Calculated properties

compound, system, theory, remark, ¹⁷O quadrupole coupling C_Q (eQV_zz/h) [MHz]
InGaZnO₄ (amorphous), "O atom (bonded to 1 Ga and 3 Zn; 3.69 Å from the defect) at interstitial H (charge +1; as a hydroxyl; nearest metals Zn at 2.2 Å, Ga at 2.4 Å, In at 2.7 Å, Ga at 2.8 Å and In at 2.9 Å)", LAK on r2SCAN geometries, such values missed their lab check; a learned potential made the glass, -1.38